First-principles data

HSE06 gives Ca3In6BiSb2 (C2/m) an energy of formation of -0.44 eV per atom.